polar Pca2₁ ZrO₂ containing La on 6.25% of cation sites together with compensating O-site vacancies on 1.56% of O sites, coherent with the (001) plane of the polar phase at +2% biaxial strain, in its own most stable orientation, one SQS supercell (Zr₃₀La₂O₆₃) | PBEsol (remark: not checked against measurements) | min(apc, bpc, cpc): 5.019 Å | intermediate edge length of the pseudocubic cell: 5.178 Å | longest pseudocubic lattice constant: 5.390 Å
antipolar orthorhombic (Pbca) ZrO2 with Ho on 18.8% of the cation sites and compensating vacancies on 4.69% of the O sites, stress-free, one quasi-random Zr26Ho6O61 cell | PBEsol (remark: not checked against measurements; the antipolar phase is strongly distorted; a more distorted form of the stress-free antipolar phase is lower) | min(apc, bpc, cpc): 5.089 Å | intermediate edge length of the pseudocubic cell: 5.146 Å | longest pseudocubic lattice constant: 5.242 Å
polar Pca2₁ HfO₂ containing Y on 6.25% of cation sites together with compensating O-site vacancies on 1.56% of O sites, coherent with the (001) plane of the polar phase at -1% biaxial strain, in its own most stable orientation, one SQS supercell (Hf₃₀Y₂O₆₃) | PBEsol (remark: not checked against measurements) | min(apc, bpc, cpc): 4.983 Å | intermediate edge length of the pseudocubic cell: 5.105 Å | longest pseudocubic lattice constant: 5.189 Å
polar orthorhombic (Pca21) Hf0.5Zr0.5O2 with Mg on 6.25% of the cation sites and compensating vacancies on 3.12% of the O sites, clamped to the polar phase's (111) plane at +2% biaxial strain, in its own lowest orientation, one quasi-random Hf15Zr15Mg2O62 cell | r²SCAN (remark: not checked against measurements) | min(apc, bpc, cpc): 5.101 Å | intermediate edge length of the pseudocubic cell: 5.138 Å | longest pseudocubic lattice constant: 5.240 Å